First-principles data

formula & space group & theory & remark & net magnetization [μB/atom] \\
\hline
SmZnSb$_2$ & P4/nmm, no. 129 & r2SCAN & 4f moments left out & 0.00 \\
KAsSeS & Cc, no. 9 & rev-vdW-DF2 & - & 0.00 \\
Cs2CuFeBr6 & I4/mmm & r2SCAN+rVV10 & - & 0.00 \\
PtBTe$_3$ & R$\bar{3}$, no. 148 & r2SCAN+rVV10 & - & 0.00 \\
LaScNi2C4 & C2/m & r2SCAN & - & 0.00 \\
LaBi(BO$_3$)$_2$ & P2$_1$, no. 4 & PBE & - & 0.00 \\
cadmium oxide (CdO) & P6$_3$/mmc, no. 194 & r2SCAN+rVV10 & - & 0.00 \\
FrFeF4 & P-62m & r2SCAN+U & - & 0.00 \\
Mn$_3$CP & Cmcm, no. 63 & r2SCAN & - & 0.00 \\
Cu$_2$MgSe$_2$ & P$\bar{3}$m1, no. 164 & HSEsol & - & 0.00 \\
Nb$_4$C$_3$ & Pm$\bar{3}$m, no. 221 & r2SCAN & - & 0.00 \\
rhombohedral yttrium oxychloride & - & r2SCAN+D4 & - & 0.00 \\
Cs$_2$CuIr(CN)$_6$ & Fm$\bar{3}$m, no. 225 & r2SCAN+rVV10 & - & 0.00 \\
BaSnP & P4/nmm, no. 129 & r2SCAN+rVV10 & - & 0.00 \\
BaPt$_2$Ge$_2$ & P4/nmm, no. 129 & PBE & - & 0.00 \\
beryllium oxide (BeO) & P6$_3$/mmc, no. 194 & r2SCAN+rVV10 & - & 0.00 \\